Computed values

## Mg2CdZn2Se5 (space group R3m), (0001) plane strained biaxially by +1.5%
DFT (PBEsol) results
lowest zone-center optical phonon frequency (negative if imaginary): 31.15 cm⁻¹

## SrLaS2F (space group P4/nmm)
vdW-DF-cx results
remark: doubtful: the gap is so narrow that the bands may be inverted
me*: 0.39 m_e

## W2Co3Cu (space group R-3m)
PBEsol+SOC results
net magnetization: 0.22 Bohr magnetons per atom

## cubic CaGeO3 perovskite (space group Pm-3m)
hybrid DFT (HSE06) results
calculated bandgap energy: 2.81 eV

## Fr2Li2Hg2Te3Se (space group C2)
DFT (PBEsol) results
me*: 0.09 m_e

## RbO (space group Cmce)
DFT (PBEsol) results
E_f: -1.06 eV atom⁻¹
measured: Rb2O2 (Immm): formation enthalpy = -472 kJ/mol (298 K)

## MnCoNi10 (space group C2/m)
hybrid DFT (HSE06) results
mean density of states in a window of roughly ±0.4 eV centred on EF: 0.334 states/eV per atom
spin polarisation of the electronic states near the Fermi level: -38.78 %
maximum spin magnetic moment on a single atom: 3.962 Bohr magnetons

## BaGa2Se2Te2 (space group Cccm)
r2SCAN+D3(BJ)-ATM results
remark: doubtful: it includes the strain energy of another functional's geometry
E_f: -1.09 eV atom⁻¹

## Ti2AgAl3 (space group Cmmm)
DFT (LDA) results
calculated bandgap energy: 0.00 eV

## Nb8Ag (space group I4/mmm)
DFT (PBEsol) results
calculated bandgap energy: 0.00 eV

## W4Ag (space group I4/mmm)
BEEF-vdW results
average volume per atom: 16.7 Å³ per atom

## TaSnSe2 (space group P-6m2), -2.25% [1-100] uniaxial strain
DFT (PBEsol) results
mean density of states in a window of roughly ±0.2 eV centred on EF: 0.387 states/eV per atom
average Fermi velocity: 5.189 10⁵ m/s
strain energy: 4.562 meV per atom
uniaxial stress (tension positive): -2.927 GPa